DFT results

P-type conduction in O7SnTiY2 (No. 74) was studied in r2SCAN+SOC, where its Seebeck coefficient at 300 K (doping 1e+18 per cm³) equals 576 μV/K, its Seebeck coefficient at 300 K (doping 1e+19 per cm³) equals 385 μV/K, its Seebeck coefficient at 300 K (doping 1e+20 per cm³) equals 234 μV/K and its Seebeck coefficient at 300 K (doping 1e+21 per cm³) equals 133 μV/K. MoIr3 (P63/mmc) (at 600 K) was studied in r²SCAN (remark: metallic, and in good metals electrons carry most of the heat; by r2SCAN, their part is 50 W/(m K) at 300 K; the lattice part leaves out scattering by electrons, so may be too high), where its lattice thermal conductivity equals 7.1 W/(m K), its isotopically pure lattice thermal conductivity equals 7.3 W/(m K), its lattice thermal conductivity in 100 nm grains equals 5.8 W/(m K), its lattice thermal diffusivity equals 2.5 mm²/s, its isochoric heat capacity equals 2.84 MJ/(m³ K) and its heat capacity weighted anharmonic linewidth percent of frequency equals 0.73. Within r²SCAN, NbO-type tungsten mononitride is found to have a resistivity at 300 K of 19.0 μΩ cm. Within r2SCAN+U, B6CrO18Sr6Y (No. 148) is found to have a rms displacement along one axis at 298 K (Sr) of 0.084 Å, a rms displacement along one axis at 298 K (Y) of 0.072 Å, a rms displacement along one axis at 298 K (Cr) of 0.064 Å, a rms displacement along one axis at 298 K (B) of 0.076 Å and a rms displacement along one axis at 298 K (O) of 0.090 Å.